{"compound": "m-ZrO2", "system": "(Ti_Zr + O_i) complex, charge +1, spin 1/2, about C1 symmetry, nucleus: O with 1 O at 1.35 Å and 3 Zr at 2.20 to 2.78 Å, part of the defect and with the most spin", "method": "r²SCAN on HSE06 geometries", "remark": "the sign means little, as η is near 1", "nuclear quadrupole coupling constant of ¹⁷O [MHz]": 13.3}
{"compound": "monoclinic HfO2", "space_group": "P21/c", "system": "Si on Hf's site next to interstitial Cu, charge +2, spin 1/2, about C1 symmetry, nucleus: O with 1 Si at 1.80 Å, 1 Cu at 1.96 Å and 2 Hf at 2.26 to 2.31 Å, 1.96 Å from the atom with the most spin", "method": "r²SCAN on HSE06 geometries", "nuclear quadrupole coupling constant of ¹⁷O [MHz]": 5.02, "integrated spin magnetization in the atom's Voronoi volume [electrons]": 0.098}
{"compound": "α-Al2O3", "system": "(C_O + Cu_i) complex, charge 0, spin 1/2, about C1 symmetry, nucleus: O with 4 Al at 1.88 to 2.12 Å and 1 Cu at 2.06 Å, 2.06 Å from the atom with the most spin", "method": "r²SCAN on HSE06 geometries", "nuclear quadrupole coupling constant of ¹⁷O [MHz]": 1.39, "integrated spin magnetization in the atom's Voronoi volume [electrons]": 0.045}
{"compound": "ordered Hf0.5Zr0.5O2", "space_group": "Pc, #7", "system": "W_Hf center, polar orthorhombic phase, Hf and Zr in alternate (001) planes, charge -1, spin 3/2, about C1 symmetry, nucleus: O with 1 Hf at 2.03 Å and 2 Zr at 2.03 to 2.14 Å, 2.8 Å from the atom with the most spin", "method": "HSE06 hybrid DFT", "remark": "the sign means little, as η is near 1", "nuclear quadrupole coupling constant of ¹⁷O [MHz]": 0.77, "asymmetry parameter η": 0.99}